First-principles data

| Compound | System | Theory | Remark | Result |
|---|---|---|---|---|
| amorphous oxide of In and Ga in the atomic ratio 1:1 | O atom (bonded to 3 In and 1 Ga; 3.58 Å from the defect) at interstitial H (charge -1; as H on metal; nearest metals Ga at 1.5 Å, In at 2.0 Å, In at 2.8 Å, Ga at 3.1 Å and In at 3.5 Å) | HSE06 on r²SCAN geometries | such values missed their lab check; a learned potential made the glass; usually not the lowest form at this charge | oxygen-17 quadrupolar coupling C_Q 1.90 MHz |
| LaCl3 (10-10) | reaction La* + 3 Cl* + HNMe2(g) → La vacancy + LaCl2(NMe2)(g) + HCl(g) at a top La atom (originally bonded to 8 Cl), cell area 1.96 nm² | r²SCAN+rVV10 | this method missed its lab check on which materials etch | energy of the overall reaction per atom removed 6.19 eV |
| Te on Si's site near the interface of pseudomorphic Si0.75Ge0.25 on Si(001) | in Si0.75Ge0.25, 2.1 Å from interface 1, bonded to 4 Si atoms | HISS | one site in one model; includes a wider rearrangement of the stack; the same calculation in HSE06 missed its lab check | effective electron correlation energy, U_eff, of the defect in charge state +1 0.25 eV |
| V_O–2H complex near the o-Hf0.5Zr0.5O2(100)/a-SiO2 interface | 0.3 Å from interface 1, on the orthorhombic Hf0.5Zr0.5O2 side | r²SCAN | one site in one model; its depth differs with its charge; not checked against measurements | binding energy of 2 H relative to free atoms (positive = bound), in charge state +2 before and after 5.06 eV; binding energy (positive if bound) relative to 2 free H atoms (Fermi level at mid-gap of orthorhombic Hf0.5Zr0.5O2) 5.06 eV |